formula & system & functional & remark & result \\
\hline
zinc-blende GeSi & vacancy on the Ge sublattice, ordered model, charge +2 & r²SCAN & a lower structure may have been missed; this charge state may not be the stable one & vacancy–Si distance (4 nearest Si atoms) 2.35 angstrom \\
4H-silicon carbide & vacancy on the C sublattice, 4H polytype, quasi-cubic (k) C site, charge +2 & HSE & from a small supercell, whose images affect the defect strongly; a lower structure may have been missed; this charge state may not be the stable one & vacancy–Si distance (3 nearest Si atoms) 1.99 angstrom; vacancy–Si distance (4th nearest Si atom) 2.08 angstrom \\